Computed values

When OsW2Ti (F-43m, #216) is calculated with r2SCAN meta-GGA, the second-largest principal plasma energy ħω_p as a fraction of the largest is 1, the flat-surface solar absorptance is 36 %, the T_vis (daylight, 10 nm thick film) is 16 %, the −ε1/ε2 at 633 nm is 0.18, the optical reflectivity at a wavelength of 633 nm is 64 % and the absolute reflectance anisotropy between polarizations at 633 nm is 0 points.

When TaSe2 (R-3m) is calculated with r2SCAN meta-GGA, the second-largest principal plasma energy ħω_p as a fraction of the largest is 1, the flat-surface solar absorptance is 54 %, the T_vis (daylight, 10 nm thick film) is 71 %, the −ε1/ε2 at 633 nm is 0.14, the optical reflectivity at a wavelength of 633 nm is 49 % and the absolute reflectance anisotropy between polarizations at 633 nm is 36 points.

When Li11Ga2Al7 (R-3m) is calculated with r2SCAN meta-GGA, the second-largest principal plasma energy ħω_p as a fraction of the largest is 0.92, the flat-surface solar absorptance is 40 %, the T_vis (daylight, 10 nm thick film) is 11 %, the −ε1/ε2 at 532 nm is 0.18, the optical reflectivity at a wavelength of 532 nm is 65 % and the absolute reflectance anisotropy between polarizations at 532 nm is 4 points.

When Al4Cu (P4/nmm, #129) is calculated with r2SCAN meta-GGA, the second-largest principal plasma energy ħω_p as a fraction of the largest is 1, the flat-surface solar absorptance is 15 %, the T_vis (daylight, 10 nm thick film) is 11 %, the −ε1/ε2 at 350 nm is 2.12, the optical reflectivity at a wavelength of 350 nm is 82 % and the absolute reflectance anisotropy between polarizations at 350 nm is 2 points.

We ran r2SCAN meta-GGA on Sn2InFeO6 (R3, #146) and found that its second-largest principal plasma energy ħω_p as a fraction of the largest is 0.96, its flat-surface solar absorptance is 72 %, its T_vis (daylight, 10 nm thick film) is 91 %, its −ε1/ε2 at 633 nm is 0.00, its optical reflectivity at a wavelength of 633 nm is 7 % and its avg. imaginary dielectric constant from band-to-band transitions (800–2500 nm) is 5.6.

When Pd3PtZn4 (I4/mmm) is calculated with r2SCAN meta-GGA, the second-largest principal plasma energy ħω_p as a fraction of the largest is 0.68, the flat-surface solar absorptance is 32 %, the T_vis (daylight, 10 nm thick film) is 35 %, the −ε1/ε2 at 800 nm is 1.08, the optical reflectivity at a wavelength of 800 nm is 72 % and the absolute reflectance anisotropy between polarizations at 800 nm is 31 points.

We ran r2SCAN meta-GGA on TiRuIr6 (Fm-3m) and found that its second-largest principal plasma energy ħω_p as a fraction of the largest is 1, its flat-surface solar absorptance is 28 %, its T_vis (daylight, 10 nm thick film) is 9 %, its −ε1/ε2 at 633 nm is 0.13, its optical reflectivity at a wavelength of 633 nm is 67 % and its absolute reflectance anisotropy between polarizations at 633 nm is 0 points.

We ran r2SCAN meta-GGA on TaZr6HfSc6N16 (R-3m, #166) and found that its second-largest principal plasma energy ħω_p as a fraction of the largest is 1, its flat-surface solar absorptance is 62 %, its T_vis (daylight, 10 nm thick film) is 85 %, its −ε1/ε2 at 633 nm is 0.00, its optical reflectivity at a wavelength of 633 nm is 11 % and its absolute reflectance anisotropy between polarizations at 633 nm is 2 points.

When HfSc2Se4 (Cmmm, #65) is calculated with r2SCAN meta-GGA, the second-largest principal plasma energy ħω_p as a fraction of the largest is 0.82, the flat-surface solar absorptance is 61 %, the T_vis (daylight, 10 nm thick film) is 75 %, the −ε1/ε2 at 633 nm is 0.00, the optical reflectivity at a wavelength of 633 nm is 10 % and the absolute reflectance anisotropy between polarizations at 633 nm is 2 points.

We ran r2SCAN meta-GGA on Ta3SiN4 (Pm-3m) and found that its second-largest principal plasma energy ħω_p as a fraction of the largest is 1, its flat-surface solar absorptance is 22 %, its T_vis (daylight, 200 nm thick film) is 0.00 %, its −ε1/ε2 at 555 nm is 0.94, its optical reflectivity at a wavelength of 555 nm is 71 % and its absolute reflectance anisotropy between polarizations at 555 nm is 0 points.

When Ti3MgN4 (Cmmm, #65) is calculated with r2SCAN meta-GGA, the second-largest principal plasma energy ħω_p as a fraction of the largest is 1, the flat-surface solar absorptance is 49 %, the T_vis (daylight, 200 nm thick film) is 2 %, the −ε1/ε2 at 555 nm is 0.00, the optical reflectivity at a wavelength of 555 nm is 19 % and the absolute reflectance anisotropy between polarizations at 555 nm is 5 points.

When Al12Zn12ScLi4 (I-43m, #217) is calculated with r2SCAN meta-GGA, the second-largest principal plasma energy ħω_p as a fraction of the largest is 1, the flat-surface solar absorptance is 27 %, the T_vis (daylight, 10 nm thick film) is 9 %, the −ε1/ε2 at 250 nm is 2.60, the optical reflectivity at a wavelength of 250 nm is 80 % and the absolute reflectance anisotropy between polarizations at 250 nm is 0 points.